When the reaction C2H3O2* + H2O → AcOH + OH* at a full inhibitor layer of acetic acid (bound by AcOH + OH* → C2H3O2* + H2O; 3.4 per nm²) on a-SiO2 (4.1 OH/nm²) (lateral cell area: 1.45 nm²) is calculated with ωB97M-V//r2SCAN+rVV10 (remark: r2SCAN+rVV10 missed its lab check on layers' densities and losses; one patch of a glass that a learned potential made; the slab has a lower form), the reaction energy (from the separated reactants to the adsorbed products) is -0.44 eV, the reaction energy (from the separated reactants to the separated products) is 0.18 eV and the desorption energy of the gaseous product is 0.62 eV. We ran optB88-vdW//rev-vdW-DF2 on the reaction SiH2CH3* → CH3* + SiH2* on Si-terminated MnP-type RhSi(011) (axes b < a < c) (remark: not checked against measurements) and found that its reaction energy (each species adsorbed separately) is -0.14 eV. We ran rev-vdW-DF2//r2SCAN+rVV10 on the reaction N-H* + Ru(EtCp)2 → N-Ru(EtCp)* + EtCpH (Ru(EtCp)2 = bis(ethylcyclopentadienyl)ruthenium) at a full inhibitor layer of HCOOH (bound by HCOOH + NH2* → CHO2* + NH3; 4.3 per nm²), less one molecule per cell, on a-Si3N4 surface bearing 4.3 NH2 groups and 4.3 NH groups per nm² (lateral cell area: 1.16 nm²) (remark: not checked against measurements; its edge-sharing tetrahedra may be unusually reactive; one patch of a glass that a learned potential made; the separated products may be too high; the slab has a lower form) and found that its reaction energy (from the separated reactants to the separated products) is 2.28 eV. We ran r2SCAN+rVV10//rev-vdW-DF2 on the Langmuir–Hinshelwood step MoCl4* + SiH3* → MoCl3* + SiH3Cl* on Mo(111) (remark: this method puts whole depositions too far uphill) and found that its reaction energy (each species adsorbed separately) is 0.08 eV. We ran RPBE//rev-vdW-DF2 on the reaction Pt(Cp)* → Pt* + (Cp)* on Si-terminated PtSi(011) (axes b < a < c) (remark: this method puts whole depositions too far uphill) and found that its reaction energy (each species adsorbed separately) is 0.38 eV. When the ligand transfer F* + BCl3 → Cl* + BFCl2, which hands Cl to a top Hf atom (originally bonded to 5 F and 3 O; already with 2 Cl in place of as many F; already 2.8 Å from its original site) on fluorinated (-111) facet of m-HfO2 carrying 18.3 F per square nanometre (lateral cell area of 1.31 nm²) is calculated with r2SCAN+rVV10 (remark: not checked against measurements; other bonds change too; the starting surface has a lower form; the surface is metastable, as it has a lower form), the reaction energy (from the separated reactants to the separated products) is -0.30 eV, the reaction energy (from the separated reactants to the adsorbed products, before desorption) is -1.41 eV and the desorption energy of the gaseous product is 1.11 eV. We ran r2SCAN+rVV10//rev-vdW-DF2 on the dissociation of adsorbed CH3CH2CH2CH2 into adsorbed CH3CH2CH2CH and H on the Al/Rh-terminated RhAl(110) surface (remark: not checked against measurements) and found that its reaction energy (each species adsorbed separately) is 0.16 eV. When the reaction Ti(N(CH3)2)2(NH2)Cl* → Ti(N(CH3)2)2Cl* + NH2* on N/Ti-terminated TiN(100) is calculated with r2SCAN+rVV10//rev-vdW-DF2 (remark: this method puts whole depositions too far uphill), the reaction energy (each species adsorbed separately) is 1.51 eV. When the reaction Ni(CH2CHCH2)(Cp)* + H* → Ni(CH2CHCH2)* + CpH* on Si-terminated NiSi2(111) is calculated with rev-vdW-DF2 (remark: this method puts whole depositions too far uphill), the reaction energy (each species adsorbed separately) is -1.62 eV. When the reaction Al(iPr-amd)Cl* → Al(iPr-amd)* + Cl* on Al/Ni-terminated NiAl(110) (iPr-amd: N,N'-diisopropylacetamidinate) is calculated with RPBE//rev-vdW-DF2 (remark: this method puts whole depositions too far uphill), the reaction energy (each species adsorbed separately) is 0.37 eV. We ran ωB97M-V//r2SCAN+rVV10 on the ligand transfer F* + SiCl4 → Cl* + SiFCl3, which hands Cl to a top Al atom (originally bonded to 3 O and 3 F) on fluorinated α-Al2O3(0001), with 15.3 F per nm² (1.37 nm² cell) (remark: not checked against measurements; a surface atom is also pulled from its site; the product has a lower form) and found that its reaction energy (from the separated reactants to the separated products) is 2.22 eV and its desorption energy of the gaseous product is 0.50 eV. We ran optB88-vdW//rev-vdW-DF2 on the reaction CCHCHCHC(C)CHC* → CCHC(C)CHCHCC* + H* on Ru(0001) precovered with 2.0 CN per nm² (1.02 nm² cell) (remark: not checked against measurements) and found that its reaction energy (each species adsorbed separately) is 0.54 eV. We ran r2SCAN+rVV10 on the reaction RuO4 → RuO3* + O* on clean Cu(111) (lateral cell area: 0.88 nm²) (remark: not checked against measurements) and found that its reaction energy (from the separated reactants to the adsorbed products, with the surface annealed) is -3.31 eV. We ran rev-vdW-DF2 on r2SCAN+rVV10 geometries on the reaction Sc-O + H2O → Sc-OH + H-O of one molecule with one Sc-O bond in amorphous-phase Sc2O3 (single representative site, r(Sc–O) = 2.14 Å, 6 O on the attacked Sc, 4 Sc on the leaving O, angles to the bond 97°/98°/118°) (remark: the same calculation in r2SCAN+rVV10 missed its lab check on reaction energies; a learned potential made the glass; other bonds change too; the search is unsure in glasses with a metal; the attacked bond doesn't fully break) and found that its reaction energy (from the free gas and the empty glass, negative if favourable) is 1.67 eV. We ran r2SCAN+rVV10//rev-vdW-DF2 on the reaction Ta((CH3)3CN)(N(CH3)2)2(NH3)* → Ta((CH3)3CN)(N(CH3)2)2* + NH3* on N-terminated ε-TaN(10-11) (remark: this method puts whole depositions too far uphill) and found that its reaction energy (each species adsorbed separately) is -1.44 eV. When the etch step *CoCl2 + *Cl → CoCl3(g) (the Co is an adatom, and takes Cl from the terrace) on Co(0001) with 7.1 Cl per nm² on its terrace (0.84 nm² cell) is calculated with rev-vdW-DF2//r2SCAN+rVV10 (remark: not checked against measurements; the open-shell product is less sure), the reaction energy (to the separated products) is 1.64 eV, the desorption energy of the gaseous product is 1.64 eV and the desorption energy of the gaseous product (from its lowest adsorbed form found) is 2.31 eV. We ran rev-vdW-DF2 on WBr2* + H* → WBr* + HBr* on Si-terminated tetragonal WSi2(112) (remark: this method puts whole depositions too far uphill) and found that its reaction energy (each species adsorbed separately) is 1.59 eV. When the reaction acac* → CH3C(O)CC(CH3)O* + H* on Al-terminated RuAl(100) (acac: acetylacetonate) is calculated with RPBE//rev-vdW-DF2 (remark: not checked against measurements), the reaction energy (each species adsorbed separately) is -0.30 eV. When the reaction Si2Cl6* → 2 SiCl3* on Si-terminated Mo3Si(110) is calculated with rev-vdW-DF2 (remark: not checked against measurements), the reaction energy (each species adsorbed separately) is -2.06 eV. When the reaction CCHCHCCHC* → CHCCHCHC* + C* on Rh(111) precovered with 4.0 CO per nm² (1.01 nm² cell) is calculated with rev-vdW-DF2 (remark: not checked against measurements), the reaction energy (each species adsorbed separately) is 0.22 eV. When the loss of one H atom from adsorbed AlHF2 to the W(110) surface, leaving AlF2* and H* is calculated with RPBE//rev-vdW-DF2 (remark: this method puts whole depositions too far uphill), the reaction energy (each species adsorbed separately) is -0.08 eV. We ran r2SCAN+rVV10 on the reaction Si-N + H2 → Si-H + H-N of one molecule with one Si-N bond in amorphous-phase Si2N2O (one typical 1.73 Å Si–N bond, bonded neighbours: 1 O and 3 N for the target Si, 3 Si for the outgoing N, whose back-bonds lie at 86° and 119° to the bond) (remark: this method missed its lab check on reaction energies; a learned potential made the glass; the attacked bond doesn't fully break) and found that its reaction energy (from the free gas and the empty glass, negative if favourable) is 1.72 eV. We ran optB88-vdW//rev-vdW-DF2 on SiCl2N(C(CH3)(NCH3))(CH3)* + Cl* formation from SiCl3N(C(CH3)(NCH3))(CH3)* on (100)-oriented, Co/Si-terminated CoSi (remark: not checked against measurements; a lower, chelated state may have been missed) and found that its reaction energy (each species adsorbed separately) is -1.69 eV. We ran rev-vdW-DF2//r2SCAN+rVV10 on the reaction C4H10O3P* → C4H10O2P* + O* at a full inhibitor layer of butylphosphonic acid (bound by BuPO3H2 → PC4H10O3* + H*; 3.8 per nm²) on bare C54-TiSi2(001) (1.57 nm² cell) (remark: r2SCAN+rVV10 missed its lab check on layers' densities and losses; the products may lie far above their lowest places; the slab has a lower form) and found that its reaction energy (to the adsorbed products) is 0.26 eV. When H2O* ⟶ OH* + H* at the Ni-terminated (100) facet of δ-phase Ni2Si (lattice constants b < a < c) is calculated with RPBE//rev-vdW-DF2 (remark: not checked against measurements), the reaction energy (each species adsorbed separately) is -0.11 eV. We ran r2SCAN+rVV10//rev-vdW-DF2 on the reaction SiH3N(CH3)2* → N(CH3)2* + SiH3* on Ru/Si-terminated CsCl-type RuSi(110) (remark: not checked against measurements) and found that its reaction energy (each species adsorbed separately) is 0.72 eV. We ran r2SCAN+rVV10//rev-vdW-DF2 on the reaction Al(N(CH3)2)(Cp)* → Al(N(CH3)2)* + (Cp)* on Al-terminated Al3Ta(110) (remark: this method puts whole depositions too far uphill) and found that its reaction energy (each species adsorbed separately) is 0.80 eV. We ran rev-vdW-DF2 on the surface reaction SiCl3CH3(a) → SiCl2CH3(a) + Cl(a) on the Si termination of TiSi(210) (unit cell axes b < c < a) (remark: not checked against measurements) and found that its reaction energy (each species adsorbed separately) is -1.42 eV. When the reaction Si-H* + aniline → Si-NHPh* + H2 on fully H-covered 4H-SiC(0001) with one adatom on each top Si site (lateral cell area: 0.98 nm²) is calculated with r2SCAN+rVV10 (remark: not checked against measurements; on the hexagonally stacked one of this polytype's two terraces), the reaction energy (from the separated reactants to the adsorbed products) is -0.33 eV, the reaction energy (from the separated reactants to the separated products) is -0.29 eV and the desorption energy of the gaseous product is 0.05 eV. We ran r2SCAN on r2SCAN+rVV10 geometries on the reaction Mg-O + H2O → Mg-OH + H-O of one molecule with one Mg-O bond in amorphous MgAl2O4 (at one 2.05 Å bond picked as typical, with the attacked Mg bonded to 5 O, and the leaving O to 3 Al and 1 Mg at angles of 96°, 111° and 114° to the bond) (remark: the same calculation in r2SCAN+rVV10 missed its lab check on reaction energies; a learned potential made the glass; other bonds change too; the search is unsure in glasses with a metal; the attacked bond doesn't fully break) and found that its reaction energy (from the free gas and the empty glass, negative if favourable) is 0.84 eV. When the reaction SiCl3* + H* → SiCl2* + HCl(g) (elimination from an adsorbed fragment; the group's Cl leaves with the other site's H, and its Si atom bonds to that site) at two bonded surface atoms (Si-SiCl3 and Si-H) on otherwise passivated Si(110):H surface (periodic cell with a 1.25 nm² cross section) is calculated with rev-vdW-DF2//r2SCAN+rVV10 (remark: not checked against measurements), the reaction energy (to the separated products) is 2.37 eV, the reaction energy (to the adsorbed products, before desorption) is 2.19 eV and the desorption energy of the gaseous product is 0.18 eV. When the reaction H* + H* → H2(g) (recombinative desorption) at the two atoms of one dimer (Si-H and Ge-H) on H-covered Si0.75Ge0.25(001)-(2×1) under −1.0% epitaxial strain, commensurate with Si (2.36 nm² slab cell) is calculated with r2SCAN+rVV10 (remark: not checked against measurements; one random arrangement of the alloy; other bonds change too; the surface rearranged as it relaxed), the reaction energy (to the separated products) is 1.80 eV, the reaction energy (to the adsorbed products, before desorption) is 1.75 eV and the desorption energy of the gaseous product is 0.05 eV.